{"formula": "ordered Hf0.5Ti1.5CAs", "sg": "P3m1", "case": "point defect W_Ti (site 1 of 3), substitution level 1/12", "xc": "SOGGA11", "electronic density of states near the Fermi level (within about 0.4 eV) [states/eV per atom]": 0.523}
{"formula": "Ca2LaAl9", "sg": "R-3m", "case": "point defect Hf_Ca, substitution level 1/8", "xc": "HSE06", "electronic density of states near the Fermi level (within about 0.4 eV) [states/eV per atom]": 0.367}
{"formula": "Ca2Au4AgAl3", "sg": "P-4m2", "xc": "r2SCAN+rVV10", "electronic density of states near the Fermi level (within about 0.4 eV) [states/eV per atom]": 0.393}
{"formula": "Sc3C2", "sg": "P-3m1", "xc": "v2-sregTM", "electronic density of states near the Fermi level (within about 0.4 eV) [states/eV per atom]": 0.419}